DFT results

We ran r2SCAN+rVV10 on orthorhombic CuS [Pmmn] and found that its near-Fermi-level density of states (DOS, window half-width ≈ 0.2 eV) is 0.567 states/eV per atom and its average band velocity magnitude at E_F is 4.309 10⁵ m/s.
We ran DFT (PBEsol) on trigonal Be3HgS3Se [P3m1] and found that its ΔH_f is -0.69 eV atom⁻¹.